Computed values

a photovoltaic cell's simulation (drift-diffusion, with HSE06's gap and AMSET on r²SCAN's bands) predicts that K$_{2}$MoS$_{4}$ (space group #62) has a power conversion efficiency under 405 nm laser illumination of 46.9 %, a PV cell fill factor under monochromatic laser light at 405 nm of 87 %, a J$_{sc}$/P$_{in}$ (405 nm laser) of 326 mA/W and a V$_{oc}$ under 405 nm laser irradiation of 1.65 V. a photovoltaic cell's simulation (drift-diffusion, with HSE06's gap and AMSET on r²SCAN's bands) gives Ruddlesden-Popper SrSm$_{2}$Al$_{2}$O$_{7}$ a power conversion efficiency under 405 nm laser illumination of 0.00 %. a photovoltaic cell's simulation (drift-diffusion, with HSE06's gap and AMSET on r²SCAN's bands) gives Ba$_{2}$CdAs$_{2}$ (space group #36) a power conversion efficiency under 405 nm laser illumination of 21.5 %, a PV cell fill factor under monochromatic laser light at 405 nm of 80 %, a J$_{sc}$/P$_{in}$ (405 nm laser) of 327 mA/W and a V$_{oc}$ under 405 nm laser irradiation of 0.82 V. a photovoltaic cell's simulation (drift-diffusion, with G0W0's gap and AMSET on r²SCAN's bands) gives β-Ga$_{2}$Se$_{3}$ (space group #9) (light: 405, lifetime: 1, gap: G0W0, bands: semilocal) a power conversion efficiency under 405 nm laser illumination of 56.1 %, a V$_{oc}$ under 405 nm laser irradiation of 1.96 V, a J$_{sc}$/P$_{in}$ (405 nm laser) of 324 mA/W and a PV cell fill factor under monochromatic laser light at 405 nm of 88 %. a photovoltaic cell's simulation (drift-diffusion, with HSE06's gap and AMSET on r²SCAN's bands) gives Sm$_{2}$PdO$_{4}$ (space group #14) (light: 405, lifetime: 1, gap: HSE06, bands: semilocal) a power conversion efficiency under 405 nm laser illumination of 30.4 %, a V$_{oc}$ under 405 nm laser irradiation of 1.14 V, a J$_{sc}$/P$_{in}$ (405 nm laser) of 320 mA/W and a PV cell fill factor under monochromatic laser light at 405 nm of 83 %. a photovoltaic cell's simulation (drift-diffusion, with HSE06's gap and AMSET on r²SCAN's bands) gives Na$_{2}$PdS$_{2}$ (space group #36) a power conversion efficiency under 405 nm laser illumination of 44.7 %, a PV cell fill factor under monochromatic laser light at 405 nm of 87 %, a J$_{sc}$/P$_{in}$ (405 nm laser) of 322 mA/W and a V$_{oc}$ under 405 nm laser irradiation of 1.59 V.